Within r2SCAN+rVV10, NaCaP (space group F-43m) is found to have a cell volume per atom of 25 A^3/atom.
BaRu2AsP (space group P4/mmm) was studied in r²SCAN, where its volumetric mass density equals 7.14 g/cc, its cohesive energy equals 5.12 eV per atom and its DOS at the Fermi level equals 0.34 per eV per atom.
V3WB4 (space group Amm2) was studied in r²SCAN, where its volumetric mass density equals 8.45 g/cc, its energy above the lowest-energy combination of other phases equals -3 meV atom⁻¹, its cohesive energy equals 6.66 eV per atom and its DOS at the Fermi level equals 0.36 per eV per atom.
Within HSE, La3AsS3 (space group Cc) is found to have a calculated lowest direct bandgap of 1.73 eV.